We ran ωB97M-V//r2SCAN+rVV10 on the reaction Al* + F* + Hdmae(g) → Al(dmae)* + HF(g) (dmae = 2-dimethylaminoethoxide) at the added Al atom (originally bonded to 5 F) on α-AlF$_3$ (01$\bar{1}$2) surface with one additional AlF$_3$ unit on it (1.92 nm² slab cell) (remark: not checked against measurements) and found that its ΔE of ligand uptake is -1.18 eV.

We ran HSE06-D3(BJ)//r2SCAN+rVV10 on the reaction Mg* + N2H4(g) → Mg(N2H4)* at a top Mg atom (originally bonded to 5 F) on (110) surface of MgF$_2$ (1.58 nm² slab cell) (remark: not checked against measurements) and found that its ΔE of ligand uptake is -2.02 eV.

We ran RPBE//r2SCAN+rVV10 on the reaction NiCl2* + PMe3(g) → NiCl2(PMe3)* at a top Ni atom (originally bonded to 5 O) on clean (100) surface of NiO (1.38 nm² slab cell) (remark: not checked against measurements) and found that its ΔE of ligand uptake is -0.52 eV.

We ran rev-vdW-DF2//r2SCAN+rVV10 on the reaction Cu(py)* + pyridine(g) → Cu(py)2* (py = pyridine) at a top Cu atom (originally bonded to 3 Cl) on CuCl(110) (1.60 nm² cell) (remark: not checked against measurements; the whole slab distorted, so it may not be the real surface) and found that its ΔE of ligand uptake is -0.87 eV.

When the reaction Ba* + F* + CH3OH(g) → Ba(OCH3)* + HF(g) at a top Ba atom (originally bonded to 7 F) on (111) surface of BaF$_2$ (1.48 nm² slab cell) is calculated with HSE06-D3(BJ)//r2SCAN+rVV10 (remark: not checked against measurements), the ΔE of ligand uptake is 0.81 eV.

When the reaction Ti(NMe2)2* + F* + Ga(NMe2)3(g) → Ti(NMe2)3* + GaF(NMe2)2(g) at a top Ti atom (originally bonded to 4 O and 2 F) on fluorinated anatase TiO$_2$(101), with 10.3 F per nm² (1.16 nm² slab cell) is calculated with HSE06-D3(BJ)//r2SCAN+rVV10 (remark: not checked against measurements; a state may be metastable), the ΔE of ligand uptake is 1.23 eV.

We ran rev-vdW-DF2//r2SCAN+rVV10 on the reaction Y* + PMe3(g) → Y(PMe3)* at a top Y atom (originally bonded to 3 O and 3 F) on surface-fluorinated bixbyite Y$_2$O$_3$(111) (F coverage: 3.1 atoms/nm²) (1.94 nm² slab cell) (remark: not checked against measurements; a state may be metastable) and found that its ΔE of ligand uptake is -0.63 eV.

When the reaction Ga* + Cl* + CH3COOH(g) → Ga(CH3COO)* + HCl(g) at a top Ga atom (originally bonded to 3 N and 2 Cl) on GaN(0001) with three Cl for every four top Ga atoms (1.05 nm² slab cell) is calculated with r2SCAN+rVV10 (remark: not checked against measurements; the polar slab has an unscreened field), the ΔE of ligand uptake is -0.87 eV.

When the reaction Ni* + NH3(g) → Ni(NH3)* at a top Ni atom (originally bonded to 5 F) on (110) surface of NiF$_2$ (1.20 nm² slab cell) is calculated with r2SCAN+rVV10 (remark: not checked against measurements), the ΔE of ligand uptake is -1.85 eV.

When the reaction Sc* + NMe3(g) → Sc(NMe3)* at a top Sc atom (originally bonded to 5 F) on ScF$_3$(100) at its fivefold site (1.62 nm² slab cell) is calculated with RPBE//r2SCAN+rVV10 (remark: not checked against measurements; includes a rearrangement of the surface), the ΔE of ligand uptake is -0.54 eV.

When the reaction Sn(CH3)2* + F* + CH4(g) → Sn(CH3)3* + HF(g) at a top Sn atom (originally bonded to 5 O and 1 F) on fluorinated (110) face of rutile-phase SnO$_2$ carrying 9.3 fluorine atoms per square nanometer (1.29 nm² slab cell) is calculated with rev-vdW-DF2//r2SCAN+rVV10 (remark: not checked against measurements; a state may be metastable; sensitive to the slab's thickness), the ΔE of ligand uptake is 1.33 eV.

When the reaction Zr(OCH3)2* + F* + CH3OH(g) → Zr(OCH3)3* + HF(g) at a top Zr atom (originally bonded to 6 F; already out on the surface, 6.4 Å from its lattice site) on fluorinated m-ZrO$_2$($\bar{1}$11), F areal density 18.0 × 10¹⁴ cm⁻² (1.33 nm² supercell with the surface rebuilt) is calculated with HSE06-D3(BJ)//r2SCAN+rVV10 (remark: not checked against measurements; includes a rearrangement of the surface; the surface has many rebuilt forms, and lower ones may exist; the surface is metastable, as it has a lower form), the ΔE of ligand uptake is 0.19 eV.